Computed values

r2SCAN+rVV10 run on C19H12BrN3O2 (P-1, no. 2) finished: hole mass (along a) = 1.5 m_e